Calculated properties

We ran transition-state theory on r²SCAN+rVV10 on a single Ag adatom on clean NiSi(010) (Pnma setting with b as the shortest axis) (remark: this method missed its lab check on barriers; the thin slab distorts; the surface is metastable, as it has a lower form) and found that its rate per path of hopping in the second easiest direction (25 °C) is 0.38 s⁻¹, its rate per path of hopping in the second easiest direction (100 °C) is 140 s⁻¹, its rate per path of hopping in the second easiest direction (250 °C) is 120000 s⁻¹ and its rate per path of hopping in the second easiest direction (400 °C) is 5.1e+06 s⁻¹.
We ran r²SCAN on the (H_i–Al_Hf) defect complex in ordered Hf0.5Zr0.5O2 (Pc, monoclinic) (polar orthorhombic phase, Hf and Zr in alternate (001) planes, charge 0, C1 symmetry, local vibrational mode: the highest of 2, mainly a stretch of O-H) and found that its share of the mode's kinetic energy (on the defect's H) is 0.94 and its share of the mode's kinetic energy (on an O 0.98 Å from the defect's H) is 0.06.
We ran PBEsol on wurtzite GaN doped with 8.33% Lu on the cation sites ((0001) film at 0% biaxial strain, one quasi-random Ga44Lu4N48 cell, single domain) (remark: not checked against measurements) and found that its piezoelectric constant e33 is 0.98 C/m², its piezoelectric constant e31 is -0.47 C/m², its piezoelectric constant e15 is -0.28 C/m² and its piezoelectric constant e31,f of a clamped film is -0.78 C/m².
We ran r²SCAN on LiNbO3 (lithium niobate) (R3c, rhombohedral) (LiNbO3-type structure, in tension along [10-10], other stresses relaxed) and found that its distance between the Li-O neighbours that the load stretches most (at 10% tensile strain) is 2.502 Å.
When methanol on the bare AlN(10-10) surface (coverage 1.08 per nm², intact) is calculated with r²SCAN+rVV10 (remark: at best metastable, as a reacted form is lower in r2SCAN+rVV10), the deformation energy of the surface is 0.11 eV, the deformation energy of the adsorbate is 0.07 eV, the interaction energy of the deformed adsorbate and surface is -1.81 eV, the nonlocal dispersion term of the adsorption energy is -0.18 eV, the zero-point energy change on adsorption is 0.07 eV and the highest harmonic wavenumber of the adsorbate is 3627 cm-1.
We ran PBEsol on r²SCAN+rVV10 geometries on Ta in place of Ti at the 180° domain wall on (100) in tetragonal PbTiO3 (with a and b clamped to SrTiO3, charge +1, defect at (0.5, 0.5, 0.5) of the non-polar parent's cell, one defect per 65 Å² of wall, wall moving held flat) (remark: not checked against measurements) and found that its barrier for the same area of wall without the defect is 0.317 eV.
We ran rev-vdW-DF2 on CuAl2(001) (θ phase, Al termination) with Zn on one top-plane Al site and found that its height of Zn above the clean surface's top atoms is 0.07 Å, its displacement of Zn from the lattice site is 0.09 Å, its distance from Zn to the nearest Cu is 2.53 Å, its distance from Zn to the nearest Al is 2.56 Å, its Bader charge of Zn is -0.18 e and its largest displacement of a host atom is 0.13 Å.
We ran harmonic transition-state theory on optB88-vdW//rev-vdW-DF2 on CH_ad → C_ad + H_ad on the (321) surface of Mo (remark: the same calculation in rev-vdW-DF2 missed its lab check on barriers) and found that its log10 of the forward rate constant in s⁻¹ (200 °C) is 5.6, its log10 of the forward rate constant in s⁻¹ (300 °C) is 6.9, its log10 of the forward rate constant in s⁻¹ (400 °C) is 7.9 and its log10 of the backward rate constant in s⁻¹ (300 °C, per site at unit coverages) is 4.8.
When the gas-phase reaction Zr(NMe2)4 + H2S → Zr(NMe2)3(SH) + HNMe2 is calculated with r²SCAN-D4//PBE0-D3(BJ) (remark: not checked against measurements; the reactants first form a complex; the barrier from the reactants' complex may be much higher), the activation enthalpy at 298 K (one step, from separated reactants) is -14.7 kJ/mol.
We ran r²SCAN on an O atom (bonded to 2 Ga and 1 Zn; 3.94 Å from the defect) at interstitial H (charge -1; as a hydroxyl; nearest metals Ga at 2.4 Å, In at 2.5 Å, In at 2.7 Å, In at 2.9 Å and In at 3.1 Å) in glassy InGaZnO4 (remark: such values missed their lab check; a learned potential made the glass; metals trap two of the electrons, and in HSE06 such forms are almost never as stable as charge +1; includes a lasting rearrangement of the glass) and found that its quadrupole coupling C_Q of ¹⁷O is 5.56 MHz and its field-gradient asymmetry η is 0.68.
When a Ga atom (bonded to 4 O; 2.75 Å from the defect) at interstitial H (charge +1; as a hydroxyl; nearest metals Ga at 2.5 Å, In at 2.5 Å, In at 2.6 Å, Ga at 2.7 Å and In at 2.8 Å) in amorphous indium gallium zinc oxide with an atomic ratio of In:Ga:Zn = 4:2:3 is calculated with LAK on r²SCAN geometries (remark: such values missed their lab check; a learned potential made the glass), the quadrupole coupling C_Q of ⁷¹Ga is 11.9 MHz.
We ran r²SCAN with semicore states on an In atom (bonded to 7 O at 2.05 to 2.56 Å) in amorphous InGaO_x (In/Ga = 1/2) (defect-free, quenched sample 1) (remark: such values missed their lab check, which had only other elements; a learned potential made the glass; the sign means little, as η is near 1) and found that its quadrupole coupling C_Q of ¹¹⁵In is 160 MHz.